DFT results

As2Se6S6 (space group R32) by r2SCAN+rVV10 → density ρ 3.40 g cm⁻³, energy above the convex hull of competing phases 119 meV per atom, cohesion energy 2.86 eV/atom
Tl2RhF6 (space group I4/mmm) by r2SCAN → density ρ 6.70 g cm⁻³, energy above the convex hull of competing phases 19 meV per atom, cohesion energy 3.57 eV/atom
SrNi4 (space group R-3m) by r2SCAN → density ρ 5.34 g cm⁻³, energy above the convex hull of competing phases 233 meV per atom, cohesion energy 3.87 eV/atom
Cs2SnF6 (space group P-3m1) by r2SCAN+rVV10 → density ρ 4.96 g cm⁻³, energy above the convex hull of competing phases -80 meV per atom, cohesion energy 4.22 eV/atom
BaO (space group P6_3/mmc) by PBE → density ρ 5.98 g cm⁻³, energy above the convex hull of competing phases 14 meV per atom, cohesion energy 5.01 eV/atom; vs experiment: BaO (Fm-3m): cohesive energy = 5.1 eV per atom (six-coordinate structure); BaO (halite, Fm-3m): density = 6.09 g/cm³ (calculated from molar volume)
MnSn2 (space group I4/mcm) by r2SCAN+rVV10 → density ρ 7.84 g cm⁻³, energy above the convex hull of competing phases 14 meV per atom, cohesion energy 3.50 eV/atom, N(E_F) 0.36 per eV per atom
Na2Li2PbO4 (space group C2/m) by r2SCAN → density ρ 4.86 g cm⁻³, energy above the convex hull of competing phases 28 meV per atom, cohesion energy 3.78 eV/atom
RhTeI (space group C2/m) by r2SCAN+rVV10 → density ρ 7.02 g cm⁻³, energy above the convex hull of competing phases -14 meV per atom, cohesion energy 3.68 eV/atom
Cr2PaWO8 (space group P2) by r2SCAN → density ρ 7.85 g cm⁻³, cohesion energy 6.38 eV/atom
Mg3SiSe4Cl2 (space group Pnma) by r2SCAN → density ρ 3.51 g cm⁻³, energy above the convex hull of competing phases 7 meV per atom, cohesion energy 3.65 eV/atom
Li2Ni3F12 (space group P312) by r2SCAN → density ρ 4.18 g cm⁻³, energy above the convex hull of competing phases 39 meV per atom, cohesion energy 3.80 eV/atom
CsZnAlSe3 (space group P2221) by r2SCAN → density ρ 4.65 g cm⁻³, energy above the convex hull of competing phases 102 meV per atom, cohesion energy 3.34 eV/atom